Calculated properties

compound, case, functional, remark, result
0.5 ML O(3-fold hollow)/Mo(110)-(2×1), "C atom (bonded to 2 H and 2 C; 1.9 Å above the adsorbate-free surface's top heavy atom) of intact adsorbed 3-hexyne, coverage 0.89 per nm²", r2SCAN ΔSCF on r2SCAN+rVV10 geometries, not checked against measurements; a bond of the surface opens, "core-level C 1s binding-energy shift (relative to C bonded to 2 H and 2 C in gaseous hexyne, after adding the adsorbate-free surface's work function) -1.85 eV; initial-state part of the C 1s shift (relative to C bonded to 2 H and 2 C in gaseous hexyne, after adding the adsorbate-free surface's work function) 0.47 eV; final-state (screening) part of the C 1s shift (relative to C bonded to 2 H and 2 C in gaseous hexyne, after adding the adsorbate-free surface's work function) -2.32 eV"
α-quartz SiO2(0001) with 9.7 geminal silanols per nm², "C atom (bonded to 3 H and Al; one of 2 alike) of intact adsorbed AlMe2(OiPr), coverage 0.70 per nm²", PBEsol ΔSCF on r2SCAN+rVV10 geometries, not checked against measurements, C 1s XPS chemical shift vs. gas-phase DMAI (its C bonded to 3 H and Al) -1.00 eV
pristine RuAl(110), "C atom (in C2H5S; bonded to 2 H, C and S) of reacted EtSH (split into C2H5S (on Ru) and H (on Ru)), coverage 1.00 per nm²", PBEsol ΔSCF on r2SCAN+rVV10 geometries, not checked against measurements; other products may be lower, "core-level C 1s binding-energy shift (relative to C bonded to 2 H, C and S in gaseous EtSH, after adding the adsorbate-free surface's work function) -2.24 eV"
clean (0001) surface of ruthenium, "C atom (bonded to H, O and C, and to 2 Ru of the surface) of intact adsorbed butanal, coverage 0.99 per nm²", r2SCAN ΔSCF on r2SCAN+rVV10 geometries, not checked against measurements, "core-level C 1s binding-energy shift (relative to C bonded to H, O and C in gaseous butanal, after adding the adsorbate-free surface's work function) -3.07 eV; initial-state part of the C 1s shift (relative to C bonded to H, O and C in gaseous butanal, after adding the adsorbate-free surface's work function) 1.21 eV; final-state (screening) part of the C 1s shift (relative to C bonded to H, O and C in gaseous butanal, after adding the adsorbate-free surface's work function) -4.28 eV"
clean (0001) surface of β-Si₃N₄, "C atom (bonded to 3 H and N; one of 8 alike) of intact adsorbed Hf(NMe2)4, coverage 0.67 per nm²", r2SCAN ΔSCF on r2SCAN+rVV10 geometries, "not checked against measurements; the surface is metastable, as it has a lower form; partly dissociated, with a bond stretched by over 18%", core-level shift (CLS) of C 1s referenced to the C atom with 3 H and one N as nearest neighbors in an isolated Hf(NMe2)4 molecule 0.37 eV; C 1s binding-energy shift excluding final-state relaxation (reference: C bonded to 3 H and N in the gas-phase Hf(NMe2)4 precursor) 1.37 eV; final-state (FS) term of the C 1s CLS vs. C coordinated by 3 H and N in a free TDMAH molecule -1.00 eV
hydroxylated monoclinic HfO₂ (-111) facet with 2.3 terminal OH and 2.3 μ-OH groups per nm², "C atom (bonded to H, O and C, and to O of the surface) of intact adsorbed butanal, coverage 0.76 per nm²", r2SCAN ΔSCF on r2SCAN+rVV10 geometries, not checked against measurements; a bond of the surface opens, "core-level C 1s binding-energy shift (relative to C bonded to H, O and C in gaseous butanal) -1.40 eV; initial-state part of the C 1s shift (relative to C bonded to H, O and C in gaseous butanal) 0.50 eV; final-state (screening) part of the C 1s shift (relative to C bonded to H, O and C in gaseous butanal) -1.90 eV"
amorphous Al2O3 with 7.2 F per nm², "C atom (bonded to H, N and C; one of 2 alike) of intact adsorbed pyridine, coverage 0.90 per nm²", r2SCAN ΔSCF on r2SCAN+rVV10 geometries, "not checked against measurements; one small patch, and a learned potential made the glass; the surface is metastable, as it has a lower form", "core-level C 1s binding-energy shift (relative to C bonded to H, N and C in gaseous pyridine) 1.35 eV; initial-state part of the C 1s shift (relative to C bonded to H, N and C in gaseous pyridine) 2.22 eV; final-state (screening) part of the C 1s shift (relative to C bonded to H, N and C in gaseous pyridine) -0.87 eV"
clean (111) surface of iridium, "C atom (bonded to 2 H, O and C) of intact adsorbed EtOH, coverage 0.98 per nm²", RPBE ΔSCF on r2SCAN+rVV10 geometries, not checked against measurements, "core-level C 1s binding-energy shift (relative to C bonded to 2 H, O and C in gaseous EtOH, after adding the adsorbate-free surface's work function) -0.92 eV"
amorphous InGaZnO4 with 6.9 OH per nm², "C atom (in C5HF6O2; bonded to H and 2 C) of reacted hexafluoroacetylacetone (enol) (split into C5HF6O2 (on Ga) and H (on O)), coverage 0.86 per nm²", r2SCAN ΔSCF on r2SCAN+rVV10 geometries, "not checked against measurements; one small patch, and a learned potential made the glass; the surface is metastable, as it has a lower form; other products may be lower; less sure, as electrons probably drifted into a level that the hole pulls down", C 1s core-level shift relative to C bonded to H and 2 C in gas-phase Hhfac -1.67 eV; final-state (screening) part of the C 1s shift (relative to C bonded to H and 2 C in gaseous Hhfac) -1.19 eV
pristine (001) facet of C54-type TiSi₂, "C atom (in C2H6AlCl; bonded to 3 H and Al, and to Ti of the surface; one of 2 alike) of reacted AlMe2Cl (inserted into a surface bond), coverage 0.64 per nm²", r2SCAN ΔSCF on r2SCAN+rVV10 geometries, "not checked against measurements; the thin slab distorts; the surface is metastable, as it has a lower form; other products may be lower", "C 1s XPS chemical shift vs. gas-phase Al(CH3)2Cl (its C bonded to 3 H and Al), corrected by adding the work function of the surface without the adsorbate -2.13 eV; initial-state part of the C 1s shift (relative to C bonded to 3 H and Al in gaseous AlMe2Cl, after adding the adsorbate-free surface's work function) 0.51 eV; final-state (screening) part of the C 1s shift (relative to C bonded to 3 H and Al in gaseous AlMe2Cl, after adding the adsorbate-free surface's work function) -2.64 eV"
bare W(110), "C atom (in C2H6N; bonded to 3 H and N; one of 4 alike) of reacted Sn(NMe2)4 (split into C4H12N2Sn (on W) and 2 × C2H6N (on W)), coverage 0.88 per nm²", PBEsol ΔSCF on r2SCAN+rVV10 geometries, not checked against measurements; other products may be lower, work-function-corrected C 1s binding energy shift (adsorbate-free surface Φ added) from C bonded to 3 H and N in tetrakis(dimethylamido)tin(IV) vapour -0.70 eV
bare AlN(10-10), "C atom (in C2H3O2; bonded to 3 H and C) of reacted acetic acid (split into C2H3O2 (on Al) and H (on N)), coverage 1.08 per nm²", HSE06 ΔSCF on r2SCAN+rVV10 geometries, not checked against measurements; other products may be lower, C 1s BE shift (reference: C attached to C and 3 H in AcOH vapor) -0.67 eV